First-principles data

| crystal | space group | case | method | remark | isotropic hyperfine constant a_iso of ¹³⁹La [MHz] | b(¹³⁹La) (A∥ = a_iso + 2b) [MHz] |
|---|---|---|---|---|---|---|
| hexagonal La2O3 | P-3m1 | Y_La–Hf_La, charge 0, spin 1/2, about C1 symmetry, nucleus: La with 7 O at 2.37 to 3.14 Å, with the most spin | r2SCAN on HSE06 geometries | the isotropic part lacks core polarization | 65.9 | 7.21 |
| HfZrO4 | Pc | La on Hf's site next to interstitial H, polar orthorhombic phase, Hf and Zr in alternate (001) planes, charge +1, spin 1/2, about C1 symmetry, nucleus: La with 8 O at 2.30 to 2.94 Å and 1 H at 2.92 Å, part of the defect, 2.31 Å from the atom with the most spin | DFT-HSE06 | a lower, rearranged state exists; the isotropic part lacks core polarization | 127 | 48.3 |